First-principles data

Task: estimate the r²SCAN+rVV10 result for a neutral vacant iridium site (VIr) in Ni₃Co₂IrSi₆ (Pmm2, no. 25) (48-atom cell, from the pure elements) (remark: doubtful: it includes the strain energy of another functional's geometry).
Answer: formation energy 1.76 eV

Task: estimate the vdW-DF-cx result for HfIrCoAl (F-43m).
Answer: total magnetic moment per atom 0.24 μB/atom

Q: What does AM05 give for a neutral Cu-on-Ni antisite in TiNi2Cu (P4/mmm) (32-atom cell)?
A: The DOS within ~0.4 eV of E_F is 0.592 states/eV per atom.

Q: What does N12 give for a Ga₃Zr₅(101) slab (I4/mcm, no. 140) (11.9 Å film)?
A: The workfunction is 3.38 eV.